Compound	Symmetry	Case	Method	Remark	Formation energy [eV]
MgZn$_5$S$_5$Se	P3m1, no. 156	$\mathrm{Vac_{S}}^{0}$ (site 3 of 5), 36-atom cell, from the pure elements	DFT-r2SCAN	-	4.33
MgY$_2$HfO$_6$ (magnesium yttrium hafnium oxide)	R3, no. 146	$\mathrm{Vac_{Mg}}^{0}$, 40-atom cell, from the pure elements	DFT-r2SCAN	-	9.66
MgZnSn$_3$O$_8$ (magnesium zinc tin oxide)	Cm, no. 8	$\mathrm{Vac_{Sn}}^{0}$ (site 2 of 2), 26-atom cell, from the pure elements	r2SCAN+D3(BJ)	-	11.35
Y$_5$CS$_5$	P$\bar{1}$, no. 2	$\mathrm{Vac_{Y}}^{0}$ (site 2 of 3), 33-atom cell, from the pure elements	DFT (LDA)	doubtful: it includes the strain energy of another functional's geometry	4.57